Q: What does r2SCAN+rVV10 give for an O atom (bonded to H and C, and to Ir of the surface) of intact adsorbed hexafluoroacetylacetone (enol) on Ir(111) surface with a 1/4 ML (2×2) oxygen overlayer in fcc hollow sites (coverage = 0.98/nm2) (remark: a bond of the surface opens)?
A: The bond length O-H is 0.97 Å, the bond length O-C is 1.49 Å, the bond length O-Ir (to the surface) is 2.17 Å and the height above the adsorbate-free surface's top heavy atom is 0.9 Å.

Task: estimate the r2SCAN+rVV10 result for F-exchanged β-Si3N4(0001) (initially 6.0 OH and 6.0 NH per nm², 4.0 OH per nm² replaced by F) (cell area 1.50 nm²) (remark: the starting surface has a lower form).
Answer: mean Bader charge before the modification (surface Si bonded to 1 F of the added atoms) 3.25 e, mean Bader charge after the modification (surface Si bonded to 1 F of the added atoms) 3.27 e, mean length of the intact back bonds to N before the modification (surface Si bonded to 1 F of the added atoms) 1.724 Å and mean length of the intact back bonds to N after the modification (surface Si bonded to 1 F of the added atoms) 1.711 Å

Task: estimate the ωB97M-V//ωB97X-D3(BJ) result for gaseous HfCl (name: hafnium monochloride).
Answer: Hf 5d share of the extra electron's orbital in the relaxed anion 87 %, share of the extra electron's orbital in the relaxed anion that lies outside the free atoms' occupied shells 11 % and root-mean-square radius of the extra electron's orbital in the relaxed anion 1.7 Å

Q: What does DFT-HSE06 give for an arsenic–vacancy defect pair (As_Si–V_Si) in diamond cubic Si (lowest-energy state along the hop path) (remark: a rival form or path lies close; the same calculation in r2SCAN missed its lab check)?
A: The lowest principal value of the elastic dipole (positive if it expands the crystal) (charge 0) is -22.9 eV, the middle principal value of the elastic dipole (positive if it expands the crystal) (charge 0) is -5.4 eV and the highest principal value of the elastic dipole (positive if it expands the crystal) (charge 0) is 0.3 eV.

Q: What does scalar-relativistic CCSD(T) give for a single gas-phase pair of neutral Na and Tl atoms (lowest electronic state found, relative to the separated-atom limit) (remark: not checked against measurements; lacks spin-orbit coupling, which matters here)?
A: The interaction energy (2.6 Å apart) is -0.299 eV and the interaction energy (2.8 Å apart) is -0.601 eV.

Task: estimate the harmonic transition-state theory on RPBE//rev-vdW-DF2 result for the step in which adsorbed CH3C(CH2)C(CH2)(CH3)O and adsorbed O react to give adsorbed CH3C(CH2)(O)C(CH2)CH2 and adsorbed OH on Ru(10-11).
Answer: log10 of the forward rate constant in s⁻¹ (200 °C, per site at unit coverages) -2.5, log10 of the forward rate constant in s⁻¹ (300 °C, per site at unit coverages) 0.2, log10 of the forward rate constant in s⁻¹ (400 °C, per site at unit coverages) 2.1 and log10 of the backward rate constant in s⁻¹ (300 °C, per site at unit coverages) 2.5

Q: What does r2SCAN+rVV10 give for the reaction O-H* + HfCp2Me2 → O-Hf(C5H5)2Me* + CH4 (HfCp2Me2 = bis(cyclopentadienyl)dimethylhafnium) on a-Al2O3 (7.2 OH/nm²) (supercell area of 1.11 nm²) (remark: not checked against measurements; one patch of a glass that a learned potential made; the slab has a lower form)?
A: The reaction energy (from the separated reactants to the adsorbed products) is -2.78 eV, the reaction energy (from the separated reactants to the separated products) is -2.55 eV and the desorption energy of the gaseous product is 0.22 eV.

Q: What does rev-vdW-DF2 give for Al(CH3)Br(ads) on Mo(110) (remark: a bond is so stretched that an adsorbate may be little more than its pieces; some starts fell apart, so it may be short-lived)?
A: The shortest bond from adsorbate Al to surface Mo is 2.63 Å, the shortest bond from adsorbate Br to surface Mo is 2.67 Å, the Al-C bond length within the adsorbate is 1.96 Å and the C-H bond length within the adsorbate is 1.10 Å.

Task: estimate the r2SCAN-D4//PBE0-D3(BJ) result for the gas-phase reaction MoCl(NMe2)4 → Mo(NMe2)4 + Cl (remark: the functionals disagree widely).
Answer: bond dissociation enthalpy at 298 K 325.4 kJ/mol

Task: estimate the DFT-PBEsol result for substitutional Ti on the Ru site at the Σ3 (112)[1-10] symmetric tilt grain boundary of CsCl-type RuAl (0.87 nm² per solute atom) (remark: not checked against measurements).
Answer: Rice-Wang change in the work of separation per solute atom (negative if embrittling) (solute at its most stable site on either fracture surface) -1.65 eV

Q: What does r2SCAN + a Boltzmann size-effect model give for 211 MAX phase Nb2AlC ((10-10)-oriented single crystal, current direction [-12-10], completely diffuse boundary scattering at the surfaces) (remark: not checked against measurements; its bulk resistivity comes from a calculation that missed its lab check)?
A: The thin-film resistivity at 295 K (5 nm thick) is 20.3 μΩ cm, the thin-film resistivity at 295 K (10 nm thick) is 16.5 μΩ cm and the thin-film resistivity at 295 K (20 nm thick) is 14.2 μΩ cm.

Task: estimate the r2SCAN+rVV10//rev-vdW-DF2 result for the dissociation of adsorbed MoO(OH)Cl2 into adsorbed MoO2Cl2 and H on Mo/N-terminated β-Mo2N(001) (remark: the same calculation in rev-vdW-DF2 missed its lab check).
Answer: activation barrier from the adsorbed reactant 1.07 eV

Task: estimate the DFT-r2SCAN result for a free-standing 0.81 nm thick (111) film of RhSi [P213] (12 atomic layers, unlike faces with the top one Rh-terminated and cut 0.81 Å above the next Si layer) (remark: not checked against measurements).
Answer: excess energy over the bulk crystal (0 K) 0.395 eV/atom and excess energy per nominal surface area (0 K) 2.00 J/m²

Q: What does DFT-r2SCAN give for an O atom (bonded to 2 In and 1 Ga; to 3 In and 1 Ga without the defect; 3.40 Å from the defect) at an O vacancy (charge +2; the missing O was bonded to 1 In, 2 Ga and 1 Zn; nearest metals Ga at 1.9 Å, Ga at 2.0 Å, Zn at 2.1 Å, In at 2.5 Å and Zn at 3.7 Å) in amorphous InGaZnO4 of low density (5.24 g/cm³) (remark: such values missed their lab check; a learned potential made the glass; includes a lasting rearrangement of the glass)?
A: The quadrupole coupling C_Q of ¹⁷O is 5.00 MHz and the field-gradient asymmetry η is 0.12.

Task: estimate the B2GP-PLYP-D3(BJ)//ωB97X-D3(BJ) result for the Br⁻ + SnCl2⁺ ion-pair channel of gas-phase SnCl2Br under electron impact (remark: not checked against measurements).
Answer: thermochemical threshold energy at 0 K 8.02 eV

Q: What does rev-vdW-DF2 give for Al(111) with subsurface interstitial F (2.0 F/nm², most stable site at depth ≤ 2.15 Å)?
A: The height of F above the clean surface's top atoms is -1.50 Å, the distance from F to the nearest Al is 2.08 Å and the Bader charge of F is -1.12 e.

Q: What does DFT-PBEsol give for rutile TiO2 with 2 Y for Ti and 1 O vacancy in 8 formula units (lowest arrangement found, (110) film clamped to the lattice of IrO2, space group Cm, the ideal rutile cell's axes a ≤ b, single domain at 0 K and fixed strain) (remark: the same calculation in r2SCAN+rVV10 missed its lab check; the rutile cell is partly reconstructed; functionals disagree on how polar it is; for one orientation of the dopants; the cell is polar, so this may be a frozen ferroelectric's response; undoped rutile TiO2 comes out much too soft)?
A: The lowest principal static permittivity is 15.9, the middle principal static permittivity is 41.3 and the highest principal static permittivity is 93.6.

Q: What does scalar-relativistic LDA give for a single gas-phase pair of neutral Ge and Kr atoms (lowest electronic state found, relative to the separated-atom limit) (remark: not checked against measurements)?
A: The interaction energy (0.25 Å apart) is 11625.4 eV, the interaction energy (0.3 Å apart) is 7494.4 eV, the interaction energy (0.35 Å apart) is 5005.9 eV, the interaction energy (0.4 Å apart) is 3499.4 eV, the interaction energy (0.45 Å apart) is 2496.8 eV and the interaction energy (0.5 Å apart) is 1824.0 eV.

Task: estimate the DFT-r2SCAN result for an O atom (bonded to 1 In, 1 Ga and 1 Zn at 1.85 to 2.09 Å) in amorphous mixed oxide of indium, gallium and zinc in the atomic proportions 1:1:2 (no defects, quench #4) (remark: such values missed their lab check; a learned potential made the glass).
Answer: quadrupole coupling C_Q of ¹⁷O 5.41 MHz and field-gradient asymmetry η 0.19

Q: What does r2SCAN + T-matrix give for a vacancy on C's site in 3C-SiC [F-43m] (charge +2) (remark: not checked against measurements; the defect's scattering is probably a little low; a weak resonance can come from the cell's size; a lower structure may have been missed; this charge state may not be the stable one)?
A: The resonant phonon-scattering frequency is 5.8 THz.

Task: estimate the ωB97M-V//ωB97X-D3(BJ) result for the gas-phase dissociation Nb(NtBu)Cl2⁺ → NbCl2 + NtBu⁺ (rearranged) (remark: not checked against measurements).
Answer: dissociation energy at 0 K 3.60 eV

Task: estimate the optB88-vdW//rev-vdW-DF2 result for Cp adsorbed on Si-terminated C49-TiSi2(021) (axes a < c < b) (remark: the same calculation in rev-vdW-DF2 missed its lab check).
Answer: formation energy (against CH4(g) and H2(g)) 5.24 eV

Q: What does ωB97M-V//PBE0-D3(BJ) give for the gas-phase reaction Sn(OtBu)4 → Sn(OtBu)3 + OtBu (remark: not checked against measurements)?
A: The bond dissociation enthalpy at 298 K is 331.6 kJ/mol, the Gibbs energy of reaction at 298 K and 1 bar is 269 kJ/mol, the Gibbs energy of reaction at 500 K and 1 bar is 224 kJ/mol and the Gibbs energy of reaction at 700 K and 1 bar is 179 kJ/mol.

Q: What does r2SCAN-D4//ωB97X-D3(BJ) give for the gas-phase protolysis Cu(iPr-amd) + N2H4 → Cu(NH2NH) + HiPr-amd (HiPr-amd: N,N'-diisopropylacetamidine, iPr-amd: N,N'-diisopropylacetamidinate) (remark: the same calculation in ωB97M-V missed its lab check on transition metals' reaction enthalpies)?
A: The reaction enthalpy at 298 K is 55.8 kJ/mol.

Q: What does r2SCAN+rVV10 on rescaled rev-vdW-DF2 geometries give for the P_Ni substitutional defect 4.4 Å beneath the Ni-terminated (100) surface of δ-Ni2Si (axis convention b < a < c) (remark: the same calculation in rev-vdW-DF2 missed its lab check on pure metals; the clean slab may be magnetic)?
A: The substitution energy (P taken from gaseous PH3 minus 3/2 H2, Ni returned to ferromagnetic solid Ni) is 2.29 eV.

Q: What does one-shot HSE06 on r2SCAN+rVV10 orbitals and geometries give for an unsupported (011) nanosheet comprising 8 cationic layers of orthorhombic Pca21-Hf0.5Zr0.5O2 (1×2 slab, polar along c, layer-by-layer Hf/Zr ordering, each 75 Å² cell carrying 3 added F⁻ on its positive face and 3 F in place of O on its negative face) (remark: this method missed its lab check; the k-mesh can miss a band edge)?
A: The ionisation energy (from the bulk band edge, polarization's positive face) is 7.90 eV and the ionisation energy (from the bulk band edge, polarization's negative face) is 7.91 eV.

Task: estimate the r2SCAN with HSE06 band edges result for a germanium dopant on a barium site (Ge_Ba) in tetragonal BaTiO3 [P4mm] (optimal growth conditions for doping, Ge at 0 eV and Ba at -4.07 eV on a chemical-potential scale where the pure elements are 0) (remark: the perfect host is probably unstable at 0 K; not checked against measurements).
Answer: formation energy with Fermi level at valence band top (charge +2) -2.19 eV, formation energy with Fermi level at valence band top (charge +1) -0.66 eV, formation energy with Fermi level at valence band top (charge 0) 1.08 eV and formation energy with Fermi level in mid gap 0.99 eV

Task: estimate the optB88-vdW//rev-vdW-DF2 result for rocksalt ScP (remark: not checked against measurements).
Answer: energy of formation (from solid Sc and black phosphorus) -1.61 eV per atom

Q: What does PBE0-D3(BJ)//ωB97X-D3(BJ) give for the metathesis reaction Nb(CH3)3Cl2 + AlH3 → NbH(CH3)3Cl + AlH2Cl in the gas phase (remark: not checked against measurements)?
A: The reaction enthalpy at 298 K is 1.9 kJ/mol.

Q: What does LAK + Boltzmann transport give for Mo(110) (A2, bcc) with a thin melt-quenched MoO3 cap (surface cell of 112 Å², layer of 43 atoms/nm², ensemble average over 2 samples) (remark: the same calculation in r2SCAN missed its lab check; a learned potential made the layer; a lower electronic state was found but not used)?
A: The diffuseness 1 - p of electron scattering (share of drift momentum lost, 0 if specular) is 0.597, the added resistivity times thickness per surface of a thick film (averaged over current directions) is 6.50 μΩ cm nm, the added resistivity times thickness per surface of a thick film (current along [001]) is 8.32 μΩ cm nm and the added resistivity times thickness per surface of a thick film (current along [1-10]) is 4.68 μΩ cm nm.

Task: estimate the ωB97M-V/C-PCM//B3LYP-D4 result for the oxidation of the Ge–Si bond in Ge(OSiH3)(SiH3)2-SiH3 (a cluster model of native-oxide-covered SiGe) by aqueous H2O2 (alternative path (not the lowest found) via multi-step oxidation, 3 extra explicit waters, 1 M etchant) (remark: this method missed its lab check; ωB97M-V's barriers for Ge and SiGe are far above those from measured etch rates).
Answer: Gibbs energy barrier at 25 °C (largest rise from the reactants or any minimum reached first) 105.8 kJ/mol

Task: estimate the LAK on r2SCAN geometries result for an O atom (bonded to 4 In; 3.70 Å from the defect) at an O vacancy (charge 0; the missing O was bonded to 3 In; nearest metals In at 1.8 Å, In at 1.8 Å, In at 2.5 Å, In at 3.4 Å and In at 3.7 Å) in amorphous-phase In2O3 (remark: such values missed their lab check; a learned potential made the glass; the sign means little, as η is near 1).
Answer: quadrupole coupling C_Q of ¹⁷O 1.91 MHz